Computed values

1. a-InGaZnO4 (6.9 OH/nm²), band of the bend of OH bonded to two Zn (mixed with the bend of OH bonded to Al and In; bend of OH bonded to Ga; the higher in wavenumber of 2 such; one mode per cell) at the reacting site before the step O-AlCl2* + H2O → O-AlCl(OH)* + HCl (earlier: AlCl3 monomer binds at O-H and loses Cl as HCl), simulation cell of 1.2 nm²: r2SCAN+rVV10 (remark: one small patch, and a learned potential made the glass) participation of the named motion in the band 41 %
2. third TS of the aqueous SiF3-N(CH3)2 + H3PO4 reaction (Si-N bond-breaking pathway, cluster model of SiCN), 3 further explicit waters, etchant at 1 mol/L, associative path; at this point: H transfer: B3LYP-D4/C-PCM Si-N bond distance (bond to the leaving group) 1.968 Å, absolute value of the imaginary frequency 411 1/cm
3. third transition state in the aqueous cleavage of the Si-O bond of Si(OH)F2-OH by water (helped by H3PO4), 3 further explicit waters, etchant at 1 mol/L, associative path; at this point: H transfer: B3LYP-D4/C-PCM Si-O bond distance (bond to the leaving group) 1.702 Å, absolute value of the imaginary frequency 474 1/cm
4. F/AlN(0001) at θ = 0.75 F per surface Al, surface Al atom (bonded to F and 3 N; 1.7 Å below the adsorbate-free surface's top heavy atom; one of 3 alike) beside intact adsorbed aniline, surface coverage 1.00 nm⁻²: PBEsol ΔSCF on r2SCAN+rVV10 geometries (remark: its lab check passed, but had no case like this; the slab has an unscreened polarization field; the slab's own field lowers the top's lines by roughly 0.55 eV against the substrate's; a bond of the surface opens) binding energy offset of the aluminum 2p3/2 photoemission peak from the substrate's own peak -0.34 eV
5. gas-phase dissociation Ti(MeCp)H3 → Ti(MeCp)H2 + H: B2GP-PLYP-D3(BJ)//ωB97X-D3(BJ) (remark: not checked against measurements) bond strength (BDE, 0 K) 2.44 eV
6. excess chlorine atom in a-Ta75Si25, in one cell, at the highest saddle of the easiest endless path, with nearby atoms Ta 2.31, Si 2.52, Ta 2.54, Ta 2.68, Ta 2.71 Å away, without zero-point energy: r2SCAN (remark: not checked against measurements; for H in metallic glasses such barriers are mostly above the measured ones; a learned potential made the glass) Ea for permeation from Cl2(g) per atom 3.37 eV
7. m-Hf0.5Zr0.5O2 (101) slab in vacuum (P21/c, 8 cation layers), Hf planes alternating with Zr planes, H2O coverage: 3 per 41 Å² cell on each face: one-shot HSE06 on r2SCAN+rVV10 orbitals and geometries (remark: the same calculation in r2SCAN+rVV10 missed its lab check) E_surf (mean of both faces, relative to the crystal and free H2O at 0 K) 0.05 J/m2, average adsorption energy E_ads per H2O molecule, referenced to the clean slab (negative if favourable) -1.353 eV
8. an extra Sr atom in amorphous AlN, Fermi level at mid-gap: r2SCAN+rVV10 on r2SCAN geometries (remark: not checked against measurements; a learned potential made the glass) preferred charge state 2 e